{"formula": "W (110), bare", "case": "reaction [C2H3O2]* + WCl5 → Cl* + [C2H3O2]WCl4* at a full inhibitor layer of acetic acid (bound by AcOH → C2H3O2* + ½ H2; 7.4 per nm²), A = 1.48 nm² per cell", "xc": "optB88-vdW//r2SCAN+rVV10", "remark": "not checked against measurements; from a constrained structure, not a true saddle", "apparent barrier (transition state vs. separated reactants) [eV]": 2.98}
{"formula": "gaseous SeCl2", "case": "name: selenium dichloride", "xc": "B2GP-PLYP-D3(BJ)//ωB97X-D3(BJ)", "remark": "not checked against measurements", "vertical ionisation energy (VIE) [eV]": 9.28, "adiabatic ionisation energy [eV]": 9.20, "vertical electron affinity [eV]": 0.71, "vertical detachment energy of the anion [eV]": 3.68}